Compound  Case  Functional  Remark  Result
Langmuir–Hinshelwood step cyclo[CH(O)CHCHCHCH](a) + O(a) → cyclo[CCHCH(O)CHCH](a) + OH(a) over Ir(211)  -  harmonic transition-state theory on r2SCAN+rVV10//rev-vdW-DF2  the same calculation in rev-vdW-DF2 missed its lab check on barriers; a much lower path may exist  log10 of the forward reaction rate per site in s⁻¹ at unit coverages and 200 °C -8.4; log10 of the forward reaction rate per site in s⁻¹ at unit coverages and 300 °C -4.7; log10 of the forward reaction rate per site in s⁻¹ at unit coverages and 400 °C -2.0; log10(k_rev/s⁻¹) at 300 °C, per site at unit coverages 1.1
Al(C2H5)Cl* → AlCl* + C2H5* on Al/Ni-terminated NiAl(110)  -  harmonic transition-state theory on optB88-vdW//rev-vdW-DF2  the same calculation in rev-vdW-DF2 missed its lab check on barriers  log10(k1/s⁻¹), forward step, T = 200 °C 4.5; log10(k1/s⁻¹), forward step, T = 300 °C 5.8; log10(k1/s⁻¹), forward step, T = 400 °C 6.8; log10(k_rev/s⁻¹) at 300 °C, per site at unit coverages 10.6
Langmuir–Hinshelwood step NH* + O* → OH* + N* on Co/Si-terminated CoSi(100)  -  harmonic transition-state theory on RPBE//rev-vdW-DF2  -  log10 of the forward reaction rate per site in s⁻¹ at unit coverages and 200 °C 3.8; log10 of the forward reaction rate per site in s⁻¹ at unit coverages and 300 °C 5.4; log10 of the forward reaction rate per site in s⁻¹ at unit coverages and 400 °C 6.6; log10(k_rev/s⁻¹) at 300 °C, per site at unit coverages 7.5
the reaction MoOCl4* + H* → MoOCl3* + HCl* on Si-terminated hexagonal MoSi2(10-11)  -  harmonic transition-state theory on r2SCAN+rVV10//rev-vdW-DF2  the same calculation in rev-vdW-DF2 missed its lab check on barriers; only an estimate, as no saddle converged  log10 of the forward reaction rate per site in s⁻¹ at unit coverages and 200 °C -9.3; log10 of the forward reaction rate per site in s⁻¹ at unit coverages and 300 °C -5.2; log10 of the forward reaction rate per site in s⁻¹ at unit coverages and 400 °C -2.4; log10(k_rev/s⁻¹) at 300 °C, per site at unit coverages 2.0
reaction Al(MeCp)(CH3)2* → Al(MeCp)(CH3)* + CH3* on Al/Sc-terminated Al3Sc(111)  -  harmonic transition-state theory on RPBE//rev-vdW-DF2  -  log10(k1/s⁻¹), forward step, T = 200 °C 7.2; log10(k1/s⁻¹), forward step, T = 300 °C 8.1; log10(k1/s⁻¹), forward step, T = 400 °C 8.7; log10(k_rev/s⁻¹) at 300 °C, per site at unit coverages 8.1; log10 of the reaction probability per gas-surface collision at 300 °C -10.8
dissociation of adsorbed HCN into adsorbed CH and N on Ru(10-15)  -  harmonic transition-state theory on RPBE//rev-vdW-DF2  -  log10(k1/s⁻¹), forward step, T = 200 °C 4.3; log10(k1/s⁻¹), forward step, T = 300 °C 5.8; log10(k1/s⁻¹), forward step, T = 400 °C 6.9; log10(k_rev/s⁻¹) at 300 °C, per site at unit coverages 1.1; log10 of the reaction probability per gas-surface collision at 300 °C 0.0
bond scission in Mo(NH2)Br* to give MoBr* and NH2* on a β-Mo2N(001) slab terminated by Mo and N atoms  -  harmonic transition-state theory on optB88-vdW//rev-vdW-DF2  the same calculation in rev-vdW-DF2 missed its lab check on barriers; the program warned about an electronic state  log10(k1/s⁻¹), forward step, T = 200 °C 1.1; log10(k1/s⁻¹), forward step, T = 300 °C 3.2; log10(k1/s⁻¹), forward step, T = 400 °C 4.7; log10(k_rev/s⁻¹) at 300 °C, per site at unit coverages 9.2
C2H2 fragmentation from the adsorbed state to give 2 CH* on Si-terminated, (210)-oriented TiSi (cell edges b < c < a)  -  harmonic transition-state theory on optB88-vdW//rev-vdW-DF2  the same calculation in rev-vdW-DF2 missed its lab check on barriers  log10(k1/s⁻¹), forward step, T = 200 °C 0.0; log10(k1/s⁻¹), forward step, T = 300 °C 2.3; log10(k1/s⁻¹), forward step, T = 400 °C 4.0; log10(k_rev/s⁻¹) at 300 °C, per site at unit coverages 4.2; log10 of the reaction probability per gas-surface collision at 300 °C 0.0
the reaction CH3NH2* → CH3* + NH2* on N-terminated ε-TaN(10-11)  -  harmonic transition-state theory on rev-vdW-DF2  this method missed its lab check on barriers  log10(k1/s⁻¹), forward step, T = 200 °C -3.3; log10(k1/s⁻¹), forward step, T = 300 °C -0.5; log10(k1/s⁻¹), forward step, T = 400 °C 1.5; log10(k_rev/s⁻¹) at 300 °C, per site at unit coverages -13.9; log10 of the reaction probability per gas-surface collision at 300 °C -1.3
dissociation step *CH2CC(C)CHCHC → *CH2CCCHCHC + *C on the (111) facet of NiSi terminated by both Ni and Si  -  harmonic transition-state theory on optB88-vdW//rev-vdW-DF2  the same calculation in rev-vdW-DF2 missed its lab check on barriers  log10(k1/s⁻¹), forward step, T = 200 °C -3.6; log10(k1/s⁻¹), forward step, T = 300 °C -0.8; log10(k1/s⁻¹), forward step, T = 400 °C 1.2
CH4* → CH3* + H* step on the Si-terminated PtSi(011) slab (axes b < a < c)  -  harmonic transition-state theory on r2SCAN+rVV10//rev-vdW-DF2  the same calculation in rev-vdW-DF2 missed its lab check on barriers  log10(k1/s⁻¹), forward step, T = 200 °C -0.2; log10(k1/s⁻¹), forward step, T = 300 °C 1.6; log10(k1/s⁻¹), forward step, T = 400 °C 2.9; log10(k_rev/s⁻¹) at 300 °C, per site at unit coverages -8.6; log10 of the reaction probability per gas-surface collision at 300 °C -9.9
Rh(CH2CHCH2)3(a) → Rh(CH2CHCH2)2(CH2CHCH)(a) + H(a) on the Rh(111) surface with a preadsorbed oxygen density of 5.1 atoms/nm²  1.57 nm² of surface per periodic cell  harmonic transition-state theory on optB88-vdW//rev-vdW-DF2  the same calculation in rev-vdW-DF2 missed its lab check on clean surfaces' barriers; may be too fast, as any rise to the separated fragments isn't counted  log10(k1/s⁻¹), forward step, T = 200 °C 4.9; log10(k1/s⁻¹), forward step, T = 300 °C 6.3; log10(k1/s⁻¹), forward step, T = 400 °C 7.3
dissociation of adsorbed CH3CH(CH2)NCHCNC(CH2)CH2 into adsorbed CH3CH(CH)NCHCNC(CH2)CH2 and H on Ni(111)  -  harmonic transition-state theory on rev-vdW-DF2  this method missed its lab check on barriers  log10(k1/s⁻¹), forward step, T = 200 °C 9.9; log10(k1/s⁻¹), forward step, T = 300 °C 10.5; log10(k1/s⁻¹), forward step, T = 400 °C 11.0; log10(k_rev/s⁻¹) at 300 °C, per site at unit coverages 7.9
reaction cyclo[CH(SiI3)CHCHCHCH]* → cyclo[CH(SiI2)CHCHCHCH]* + I* on Si-terminated NbSi2(10-12)  -  harmonic transition-state theory on optB88-vdW//rev-vdW-DF2  the same calculation in rev-vdW-DF2 missed its lab check on barriers; the surface itself rearranges; the barrier may be too low, as DFT didn't follow the whole path  log10(k1/s⁻¹), forward step, T = 200 °C 8.6; log10(k1/s⁻¹), forward step, T = 300 °C 9.4; log10(k1/s⁻¹), forward step, T = 400 °C 10.0; log10 of the reaction probability per gas-surface collision at 300 °C 0.0
loss of H from cyclo[CH2CHCHCHCHCH](a) to yield C6H6(a) + H(a) on Mo(111)  -  harmonic transition-state theory on r2SCAN+rVV10//rev-vdW-DF2  the same calculation in rev-vdW-DF2 missed its lab check on barriers  log10(k1/s⁻¹), forward step, T = 200 °C 12.4; log10(k1/s⁻¹), forward step, T = 300 °C 12.6; log10(k1/s⁻¹), forward step, T = 400 °C 12.6; log10(k_rev/s⁻¹) at 300 °C, per site at unit coverages 4.5
O atom transfer from adsorbed CH3CCHC(CH3)O to the Al-terminated θ-CuAl2(001) surface, leaving CH3CCHCCH3*  -  harmonic transition-state theory on r2SCAN+rVV10//rev-vdW-DF2  the same calculation in rev-vdW-DF2 missed its lab check on barriers  log10(k1/s⁻¹), forward step, T = 200 °C 9.7; log10(k1/s⁻¹), forward step, T = 300 °C 10.3; log10(k1/s⁻¹), forward step, T = 400 °C 10.8; log10(k_rev/s⁻¹) at 300 °C, per site at unit coverages -1.5
CH3CC* dissociation to CH2CC* + H* on Si-terminated RhSi(011), a MnP-type structure indexed with b < a < c  -  harmonic transition-state theory on RPBE//rev-vdW-DF2  -  log10(k1/s⁻¹), forward step, T = 200 °C -5.9; log10(k1/s⁻¹), forward step, T = 300 °C -2.6; log10(k1/s⁻¹), forward step, T = 400 °C -0.3; log10(k_rev/s⁻¹) at 300 °C, per site at unit coverages 5.5
cleavage of fluorine from surface-bound SiF2I2, with SiFI2 and F both staying adsorbed, on C54-TiSi2(111) terminated by silicon  -  harmonic transition-state theory on optB88-vdW//rev-vdW-DF2  the same calculation in rev-vdW-DF2 missed its lab check on barriers; a lower path, on which other bonds change too, may exist; only an estimate, as no saddle converged  log10(k1/s⁻¹), forward step, T = 200 °C 5.3; log10(k1/s⁻¹), forward step, T = 300 °C 6.7; log10(k1/s⁻¹), forward step, T = 400 °C 7.7; log10(k_rev/s⁻¹) at 300 °C, per site at unit coverages 1.8; log10 of the reaction probability per gas-surface collision at 300 °C -5.7
reaction AlHCl2(a) → AlHCl(a) + Cl(a) on Al-terminated γ-TiAl(110)  -  harmonic transition-state theory on rev-vdW-DF2  this method missed its lab check on barriers  log10(k1/s⁻¹), forward step, T = 200 °C 8.9; log10(k1/s⁻¹), forward step, T = 300 °C 9.6; log10(k1/s⁻¹), forward step, T = 400 °C 10.1; log10(k_rev/s⁻¹) at 300 °C, per site at unit coverages 11.7; log10 of the reaction probability per gas-surface collision at 300 °C 0.0
the reaction CH3C(CH2)C(CH3)CH3* → dmbd* + H* on Al-terminated RuAl(100)  dmbd: 2,3-dimethylbutadiene  harmonic transition-state theory on RPBE//rev-vdW-DF2  -  log10(k1/s⁻¹), forward step, T = 200 °C 0.6; log10(k1/s⁻¹), forward step, T = 300 °C 2.7; log10(k1/s⁻¹), forward step, T = 400 °C 4.2; log10(k_rev/s⁻¹) at 300 °C, per site at unit coverages 1.2
cleavage of chlorine from surface-bound Al(C2H5)3Cl, with Al(C2H5)3 and Cl both staying adsorbed, on Al3Ta(110) terminated by aluminum  -  harmonic transition-state theory on RPBE//rev-vdW-DF2  the barrier may be too low, as DFT didn't follow the whole path  log10(k1/s⁻¹), forward step, T = 200 °C 9.0; log10(k1/s⁻¹), forward step, T = 300 °C 9.8; log10(k1/s⁻¹), forward step, T = 400 °C 10.3; log10(k_rev/s⁻¹) at 300 °C, per site at unit coverages 11.7
Ir(PF3)2* → Ir(PF3)* + PF3* on Al/Ir-terminated IrAl(110)  -  harmonic transition-state theory on RPBE//rev-vdW-DF2  an earlier saddle may be higher  log10(k1/s⁻¹), forward step, T = 200 °C -0.9; log10(k1/s⁻¹), forward step, T = 300 °C 1.4; log10(k1/s⁻¹), forward step, T = 400 °C 3.1; log10(k_rev/s⁻¹) at 300 °C, per site at unit coverages 1.9
cleavage of chlorine from surface-bound SiCl3CH3, with SiCl2CH3 and Cl both staying adsorbed, on NiSi2(111) terminated by silicon  -  harmonic transition-state theory on rev-vdW-DF2  this method missed its lab check on barriers  log10(k1/s⁻¹), forward step, T = 200 °C 5.2; log10(k1/s⁻¹), forward step, T = 300 °C 6.4; log10(k1/s⁻¹), forward step, T = 400 °C 7.3; log10(k_rev/s⁻¹) at 300 °C, per site at unit coverages -1.4; log10 of the reaction probability per gas-surface collision at 300 °C -6.4
RuO3(OH)* → RuO4* + H* on Ru/Si-terminated RuSi(110) with the CsCl structure  -  harmonic transition-state theory on rev-vdW-DF2  this method missed its lab check on barriers  log10(k1/s⁻¹), forward step, T = 200 °C -0.2; log10(k1/s⁻¹), forward step, T = 300 °C 2.1; log10(k1/s⁻¹), forward step, T = 400 °C 3.7; log10(k_rev/s⁻¹) at 300 °C, per site at unit coverages 4.8
SiH3CH2CHCH2* dissociation to CH2CHCH2* + SiH3* on CoSi2(111)-Si  -  harmonic transition-state theory on r2SCAN+rVV10//rev-vdW-DF2  the same calculation in rev-vdW-DF2 missed its lab check on barriers  log10(k1/s⁻¹), forward step, T = 200 °C -1.1; log10(k1/s⁻¹), forward step, T = 300 °C 1.3; log10(k1/s⁻¹), forward step, T = 400 °C 2.9; log10(k_rev/s⁻¹) at 300 °C, per site at unit coverages -6.7; log10 of the reaction probability per gas-surface collision at 300 °C -8.4
reaction cyclo[CCHCHCHCH]* → CHCHCHCHC* on N/Ti-terminated TiN(100)  -  harmonic transition-state theory on r2SCAN+rVV10//rev-vdW-DF2  the same calculation in rev-vdW-DF2 missed its lab check on barriers  log10(k1/s⁻¹), forward step, T = 200 °C -7.3; log10(k1/s⁻¹), forward step, T = 300 °C -3.8; log10(k1/s⁻¹), forward step, T = 400 °C -1.4; log10 of the reverse rate coefficient in s⁻¹ at 300 °C 10.4
the reaction SiI2OCH3* → CH3O* + SiI2* on Si-terminated TaSi2(10-12)  -  harmonic transition-state theory on RPBE//rev-vdW-DF2  -  log10(k1/s⁻¹), forward step, T = 200 °C 11.8; log10(k1/s⁻¹), forward step, T = 300 °C 12.0; log10(k1/s⁻¹), forward step, T = 400 °C 12.1; log10(k_rev/s⁻¹) at 300 °C, per site at unit coverages 12.2